First-principles data

crystal	case	functional	remark	result
amorphous Ga-Zn mixed oxide with a molar Ga-to-Zn ratio of 1:1	Ga atom (bonded to 4 O; 4.00 Å from the defect) at an O vacancy (charge 0; the missing O was bonded to 1 Ga and 3 Zn; nearest metals Zn at 1.5 Å, Ga at 1.7 Å, Zn at 1.8 Å, Zn at 2.5 Å and Ga at 3.3 Å)	HSE06 on r2SCAN geometries	such values missed their lab check; a learned potential made the glass; the sign means little, as η is near 1	⁷¹Ga quadrupolar coupling constant C_Q -4.1 MHz
regular Si-Si bond with added H and Cl near the interface of SiO2 on Si(001) (model 2)	1.9 angstroms inside the silicon from interface 1	r²SCAN	one site in one model; not checked against measurements	passivation reaction energy (negative if exothermic) exchanging atoms with H2 molecules and Cl2 molecules (Fermi level at mid-gap of Si) -1.28 eV; passivation reaction energy (negative if exothermic) from HCl (Fermi level at mid-gap of Si) -0.31 eV
bare Mo(110)	reaction WF5* → WF4* + F* (further dissociation; following WF6 → WF5* + F*; the grafted W is bonded to four Mo of the surface), 1.12 nm² cell	r2SCAN+rVV10	not checked against measurements	E_act 0.15 eV; E_a,rev 0.78 eV
4H-SiC	O_C–v_C pair, 4H polytype, charge +1, spin 1/2, on the hexagonal site of C and the quasi-cubic site of C, about Cs symmetry, nucleus: C with 4 Si at 1.86 to 1.90 Å, 1.89 Å from the atom with the most spin, mean of 2 alike	r2SCAN on HSE06 geometries	-	∫(ρ↑ − ρ↓) dV over the atom's Voronoi cell 0.017 electrons